{"compound": "a shorted capacitor of polar (Pca21) Hf0.5Zr0.5O2 (001) between NbN(001) electrodes", "system": "8 cation planes thick, ordered alloy, rock-salt NbN strained to fit the film, abrupt single-domain model, polarization counted from cubic fluorite, at the interface that the polarization points toward", "method": "r²SCAN+rVV10", "remark": "not checked against measurements; the electrode is strained by up to 6.6%; the film became distorted at an interface", "area-normalised count of contacts from film zirconium to electrode nitrogen [per nm²]": 3.8, "shortest distance from a film zirconium atom to an electrode nitrogen atom [angstrom]": 2.31, "mean contact distance between the film's zirconium and the electrode's nitrogen atoms [angstrom]": 2.40, "area-normalised count of contacts from film zirconium to electrode niobium [per nm²]": 15.1, "shortest distance from a film zirconium atom to an electrode niobium atom [angstrom]": 3.16, "mean contact distance between the film's zirconium and the electrode's niobium atoms [angstrom]": 3.50}